Computed values

Fe2Co2Ni5Au3 (Cm) by DFT (PBEsol) → formation energy 0.07 eV/atom
PdSe (Fm-3m) by vdW-DF2 → formation energy -0.20 eV/atom
ZrNbInC (P-3m1) by MACE-MPA-0 (machine-learned potential) → formation energy -0.60 eV/atom
CO2 (No. 64) by r2SCAN meta-GGA (remark: doubtful: it includes the strain energy of another functional's geometry) → formation energy -1.39 eV/atom